Simulation summary

wurtzite AlN(0001) film sandwiched between two Pt(111) electrodes under short-circuit boundary conditions, 8 cation planes thick, fcc Pt strained to fit the film, abrupt single-domain model, with 2/3 N added for each outermost cation at its top interface, polarized away from the top interface, at the interface that the polarization points toward
functional: r2SCAN+rVV10
remark: not checked against measurements; an electrode reconstructed
Al(film)–Pt(electrode) contacts per unit interface area: 24.0 per nm²
shortest Al(film)–Pt(electrode) distance: 2.54 angstrom
avg. contact length, film Al to electrode Pt: 2.73 angstrom

wurtzite Al<sub>0.67</sub>Sc<sub>0.33</sub>N(0001) film sandwiched between two Mo(110) electrodes under short-circuit boundary conditions, 8 cation planes thick, ordered alloy with zigzag chains of the rarer cation, bcc Mo strained to fit the film, abrupt single-domain model, with Pt in place of the metal of the electrode's first plane at its top interface, polarized toward the top interface, at the interface that the polarization points toward
functional: r2SCAN+rVV10
remark: not checked against measurements; an electrode reconstructed
Al(film)–Pt(electrode) contacts per unit interface area: 10.9 per nm²
shortest Al(film)–Pt(electrode) distance: 2.52 angstrom
avg. contact length, film Al to electrode Pt: 2.69 angstrom
Sc(film)–Pt(electrode) contacts per unit interface area: 10.9 per nm²
shortest Sc(film)–Pt(electrode) distance: 2.70 angstrom
avg. contact length, film Sc to electrode Pt: 2.98 angstrom